First-principles data

With r²SCAN, we obtain for Ca2PdGe (space group Cmcm) a volume of 22.6 Å³ per atom. With r²SCAN, we obtain for Tl2CdSiTe4 (space group I-42m) a volume of 32.7 Å³ per atom. Calculations on V3GaN (space group Cmcm) (no spin) with r²SCAN yield a calculated band gap of 0.00 eV. With r²SCAN, we obtain for Na5CoO4F2 (space group P-1) a magnetic moment of 0.00 μB per atom.